First-principles data

| Compound | System | Theory | Remark | Total spin magnetic moment (q = 0) [μ_B] |
|---|---|---|---|---|
| La on Si's site with added H near the interface of nitrided SiO2 on the polar faces of 4H-SiC | 4H-SiC (0001) Si-face/SiO2 after nitridation, interface 1, 2.9 Å into the 4H-SiC | HSE06 hybrid DFT | one site in one model | 0.00 |